DFT results

When a surface Mo atom (bonded to 10 Mo, and to C of the adsorbate; level with the adsorbate-free surface's top heavy atom; one of 2 alike) beside intact adsorbed RuCpEt(CO)2 on bare Mo(110) (coverage 0.89 per nm²) is calculated with r2SCAN ΔSCF on r2SCAN+rVV10 geometries (remark: its lab check passed, but had no case like this), the binding energy of the Mo 3d5/2 photoemission line (zero at the Fermi level, calibrated using one measured line) is 227.56 eV, the ΔBE(Mo 3d5/2) vs. the substrate peak is -0.34 eV, the initial-state contribution to the Mo 3d5/2 core-level shift relative to the substrate peak is -0.33 eV and the screening component of the substrate-referenced molybdenum 3d5/2 binding-energy shift is -0.01 eV.